{"compound": "bare amorphous HfO2", "system": "etch step CH3F(g) → CH3 (on 1 O) + F (on 1 Hf) (CH3F breaking its C-F bond), 1.19 nm² cell", "method": "transition-state theory on r²SCAN+rVV10", "remark": "not checked against measurements; one patch of a glass that a learned potential made", "log10 of the rate of crossing the barrier in s⁻¹ (from the gas at 1 Torr, per free site, 250 °C)": 1.5, "log10 of the rate of crossing the barrier in s⁻¹ (from the gas at 1 Torr, per free site, 600 °C)": 1.7, "log10 of the rate constant of crossing the barrier in s⁻¹ (from the adsorbed state, 25 °C)": -4.6, "log10 of the rate constant of crossing the barrier in s⁻¹ (from the adsorbed state, 250 °C)": 2.6, "log10 of the rate constant of crossing the barrier in s⁻¹ (from the adsorbed state, 600 °C)": 6.5}
{"compound": "amorphous Al₂O₃ surface with OH at an areal density of 7.2 nm⁻²", "system": "Cl atom (in Cl3Hf; bonded to Hf, and to Al of the surface) of the adsorbed product of the step O-H* + HfCl4 → O-HfCl3* + HCl, coverage 0.90 per nm²", "method": "r²SCAN ΔSCF on r²SCAN+rVV10 geometries", "remark": "not checked against measurements; one small patch, and a learned potential made the glass; the surface is metastable, as it has a lower form; the product may have lower forms", "core-level Cl 2p3/2 binding-energy shift (relative to Cl bonded to Hf in gaseous HfCl4) [eV]": -2.52, "initial-state part of the Cl 2p3/2 shift (relative to Cl bonded to Hf in gaseous HfCl4) [eV]": -1.70, "final-state (screening) part of the Cl 2p3/2 shift (relative to Cl bonded to Hf in gaseous HfCl4) [eV]": -0.82}
{"compound": "polar o-phase (Pca21) Hf₀.₅Zr₀.₅O₂ (100) film with 6 layers of metal ions and vacuum on both sides", "system": "polar axis c, Hf and Zr in alternate planes, bare", "method": "r²SCAN+rVV10", "remark": "not checked against measurements", "surface stress along the cell's 5.04 Å edge (positive if tensile) [N/m]": 1.05, "surface stress perpendicular to the cell's 5.04 Å edge (positive if tensile) [N/m]": 0.92, "magnitude of the shear surface stress along the cell's 5.04 Å edge [N/m]": 5.66}
{"compound": "interstitial H in loosely packed, low-density amorphous InGaZnO₄ (5.24 g/cm³)", "system": "168-atom sample no. 8", "method": "DD-PBE0", "remark": "a learned potential made the glass; not checked against measurements", "transition level below conduction band (+1/-1, between each charge's most stable site, counting only the hydride at -1) [eV]": -0.32, "transition level below conduction band (+1/-1, between each charge's most stable site) [eV]": -0.14}
{"compound": "scission of surface-bound AlH(CH₂CHCH₂) into surface-bound AlH and CH₂CHCH₂ on the Al/Rh termination of RhAl(110)", "method": "harmonic transition-state theory on r²SCAN+rVV10//rev-vdW-DF2", "remark": "the same calculation in rev-vdW-DF2 missed its lab check on barriers", "log10 of the forward rate constant in s⁻¹ (200 °C)": 2.1, "log10 of the forward rate constant in s⁻¹ (300 °C)": 3.8, "log10 of the forward rate constant in s⁻¹ (400 °C)": 4.9, "log10 of the backward rate constant in s⁻¹ (300 °C, per site at unit coverages)": 4.6}
{"compound": "freestanding (111)-oriented monoclinic ZrO₂ (P21/c) thin film with a thickness of 5 cation layers", "system": "at +3% biaxial strain, bare", "method": "LDA on r²SCAN+rVV10 geometries", "remark": "not checked against measurements", "surface energy (mean of both faces, relative to the equally strained crystal) [J/m²]": 1.6, "energy relative to the bulk monoclinic (P21/c) phase without strain [meV per cation]": 609.2, "energy of the equally strained crystal that it was cut from relative to the bulk monoclinic (P21/c) phase without strain [meV per cation]": 88.5, "magnitude of the difference between its faces' vacuum levels [eV]": 0.00}
{"compound": "TiO₂:B (rutile, 2 B_Ti + 1 V_O in 12 f.u.)", "system": "lowest arrangement found, stress-free, space group P1", "method": "HSE06 on r²SCAN+rVV10 geometries", "remark": "not checked against measurements; the rutile cell is partly reconstructed; the rutile cell can't hold a distortion that may lower it", "theoretical band gap [eV]": 3.7}
{"compound": "ordered Ge₀.₂₅Si₀.₇₅", "space_group": "P4̄m2", "system": "Pt incorporated on the Si sublattice, an ordered alloy, on the 1c site with 4 Si neighbours at a mean 2.36 Å", "method": "r²SCAN with HSE06 band edges", "remark": "unreliable, as a larger cell changes the relaxation energy greatly; this method missed its lab check on levels", "relaxation energy (electron capture at charge +1) [eV]": 0.19, "mean phonon energy (electron capture at charge +1) [meV]": 30}
{"compound": "clean NiAl(110)", "system": "surface Ni atom (bonded to 6 Al and 3 Ni, and to S of the adsorbate; 0.1 Å below the adsorbate-free surface's top heavy atom) beside intact adsorbed thiophene, coverage 1.08 per nm²", "method": "RPBE ΔSCF on r²SCAN+rVV10 geometries", "remark": "its lab check passed, but had no case like this", "core-level Ni 2p3/2 binding energy (from the Fermi level, calibrated to one measured line) [eV]": 852.85, "core-level Ni 2p3/2 binding-energy shift (relative to the substrate's own line) [eV]": -0.02}
{"compound": "P-on-In defect near the interface of Al₂O₃ on an In-terminated InP(001) substrate", "system": "0.9 Å into the InP from interface 1, the upper cation-terminated (001) face of InP against Al2O3, at a site bonded to 3 O + 2 P", "method": "HSE06", "remark": "one site in one model", "net spin moment (charge state -1) [μB]": 1, "length of the P atom's shortest bond, to O (charge state -1) [Å]": 1.666, "intrinsic atomic orbital (IAO) charge of the P atom (charge state -1) [e]": 0.56, "largest Hirshfeld spin of one atom, on P (charge state -1) [μB]": 0.59}
{"compound": "acid hydrolysis of the Si–Cl bond in Si(OH)₃-Cl by aqueous H₃O⁺", "system": "3 further explicit waters, etchant at 1 mol/L, associative path", "method": "PBE0-D3(BJ)/SMD//B3LYP-D4", "remark": "this method missed its lab check; probably too high, as the hydronium must stay beside the bond", "Gibbs energy of the reactant complex relative to the separated reactants (25 °C) [kJ/mol]": 25.3, "Gibbs energy of the first transition state relative to the separated reactants (Si-O forms, 25 °C) [kJ/mol]": 67.0, "Gibbs energy of the intermediate relative to the separated reactants (adduct, 25 °C) [kJ/mol]": 59.3, "Gibbs energy of the second transition state relative to the separated reactants (Si-Cl breaks and H transfer, 25 °C) [kJ/mol]": 54.2, "Gibbs energy of the product complex relative to the separated reactants (25 °C) [kJ/mol]": 21.8}
{"compound": "the reactant complex of the gas-phase oxidative addition MoCl4 + H2O → MoH(OH)Cl4", "system": "triplet", "method": "PBE0-D3(BJ)//ωB97X-D3(BJ)", "remark": "not checked against measurements", "enthalpy at 298 K relative to the separated reactants [kJ/mol]": -58.8}
{"compound": "the gas-phase dissociative ionization e⁻ + CHF2CF2CH2F → CHF2CFCH2F + F⁺ + 2 e⁻", "system": "parent molecule: 1,1,2,2,3-pentafluoropropane", "method": "CCSD(T)//ωB97X-D3(BJ)", "thermochemical threshold energy at 0 K [eV]": 22.39}
{"compound": "bare W(110) slab", "system": "HfCl4 adsorbed on a full inhibitor layer of isopropanol (bound by iPrOH → C3H7O* + ½ H2; 4.0 per nm²), less one molecule per cell,, 1.48 nm² cell, gas at 10 Pa", "method": "transition-state theory on rev-vdW-DF2//r²SCAN+rVV10", "remark": "not checked against measurements; with estimated vibrations", "log10 of the equilibrium fractional coverage by the intact molecule, ignoring reactions (250 °C)": -10.5}
{"compound": "gas-phase reaction Pt(MeCp)Me3 + NH3 → Pt(MeCp)Me2(NH2) + CH4", "method": "PBE0-D3(BJ)", "magnitude of the transition state's imaginary frequency [cm-1]": 1086, "N-H distance in the transition state (breaking bond) [Å]": 1.461, "Pt-C distance in the transition state (breaking bond) [Å]": 2.362, "C-H distance in the transition state (forming bond) [Å]": 1.287, "Pt-N distance in the transition state (forming bond) [Å]": 2.128}
{"compound": "Ru(EtCp)2 adsorbed on Ru(0001)", "method": "RPBE//rev-vdW-DF2", "remark": "the same calculation in rev-vdW-DF2 missed its lab check", "adsorption energy (negative if bound) [eV]": 0.58, "formation energy (against Ru(s), CH4(g) and H2(g)) [eV]": 16.57}
{"compound": "gas-phase protolysis Pt(acac)2 + HI → Pt(acac)I + Hacac", "system": "Hacac: acetylacetone (enol), acac: acetylacetonate", "method": "r²SCAN-D4//ωB97X-D3(BJ)", "remark": "the same calculation in ωB97M-V missed its lab check on transition metals' reaction enthalpies", "reaction enthalpy at 298 K [kJ/mol]": 95.0}
{"compound": "In-Ga-Zn oxide (amorphous, 3:1:1 metal atomic ratio)", "system": "In atom (bonded to 7 O; to 6 O without the defect; 3.44 Å from the defect) at interstitial H (charge -1; as H on metal; nearest metals Ga at 1.6 Å, Ga at 2.1 Å, Ga at 3.1 Å, In at 3.2 Å and In at 3.2 Å)", "method": "LAK on r²SCAN geometries", "remark": "such values missed their lab check, which had only other elements; a learned potential made the glass; usually not the lowest form at this charge", "quadrupole coupling C_Q of ¹¹⁵In [MHz]": 214}
{"compound": "diamond (C)", "system": "H interstitial defect, net spin 1 μB at charge 0 and 0 μB at charge -1", "method": "HISS", "remark": "such values missed their lab check", "vertical emission energy if radiative (electron capture at charge 0) [eV]": 1.44, "vertical photoionization energy (electron release from charge -1) [eV]": 1.70, "vertical emission energy if radiative (hole capture at charge -1) [eV]": 4.32, "vertical photoionization energy (hole release from charge 0) [eV]": 4.58}
{"compound": "thallium at the Σ9 (221)[11̄0] symmetric tilt grain boundary in fcc gold", "system": "one solute atom per 0.77 nm²", "method": "PBEsol", "remark": "only its sign in r2SCAN was checked against measurements", "Rice-Wang change in the work of separation per solute atom (negative if embrittling) (solute left where the cleavage finds it) [eV]": -0.65}
{"compound": "Mg-doped Σ5 (310)[001] symmetric tilt grain boundary in fcc Cu", "system": "substituting for Cu, 2.47 solute atoms per nm²", "method": "r2SCAN", "shortest Mg-Cu distance [Å]": 2.68, "Bader charge of the Mg solute [e]": 1.60, "expansion normal to the boundary, relative to the clean one [Å]": 0.09}
{"compound": "Gd-substituted wurtzite AlN (4.17% cation-site substitution)", "system": "stress-free, one quasi-random Al46Gd2N48 cell, single domain", "method": "r²SCAN+rVV10", "remark": "not checked against measurements", "piezoelectric constant e33 [C/m²]": 1.54, "piezoelectric constant e31 [C/m²]": -0.60, "piezoelectric constant e15 [C/m²]": -0.35, "piezoelectric constant e31,f of a clamped film [C/m²]": -1.08}
{"compound": "In-Ga-Zn oxide (amorphous, 4:2:3 metal atomic ratio)", "system": "Ga atom (bonded to 4 O at 1.81 to 1.92 Å), defect-free, quenched sample 3", "method": "LAK on r²SCAN geometries", "remark": "such values missed their lab check; a learned potential made the glass", "quadrupole coupling C_Q of ⁷¹Ga [MHz]": 16.4}
{"compound": "Si-I", "system": "substitutional S impurity paired with a substitutional C impurity, charge +1, spin 1/2, about C3v symmetry, nucleus: Si with 4 Si at 2.34 to 2.41 Å, 3.75 Å from the atom with the most spin, mean of 6 alike", "method": "HSE06", "remark": "sensitive to the k-mesh; the isotropic part lacks core polarization", "principal ²⁹Si hyperfine value (smallest in size) [MHz]": -8.59, "principal ²⁹Si hyperfine value (middle in size) [MHz]": -9.11, "principal ²⁹Si hyperfine value (largest in size) [MHz]": -13.4}